β-sodium gallate, positive charge carriers (holes) by HSE06 + SOC → Seebeck coefficient α for a doping density of 1e+18/cm³ at 900 K 856 μV/K, Seebeck coefficient α for a doping density of 1e+19/cm³ at 900 K 658 μV/K, Seebeck coefficient α for a doping density of 1e+20/cm³ at 900 K 460 μV/K, Seebeck coefficient α for a doping density of 1e+21/cm³ at 900 K 266 μV/K